Calculated properties

We ran r²SCAN on Sr₂Mg₄InGa₂AlN₈ (P2/m) and found that its shear modulus G is 67 GPa and its E-modulus is 171 GPa.